orthorhombic Os1 Pt2 [Immm]
functional: DFT-PBE
atomic volume: 15 Å³ per atom